Computed values

DFT-PBEsol run on HfGeO4 (Pc) finished: Ge-site bond length averaged over the 7 nearest neighbours = 2.091 Å
DFT-PBEsol run on GeZrO4 (Pc) finished: Ge-site bond length averaged over the 7 nearest neighbours = 2.098 Å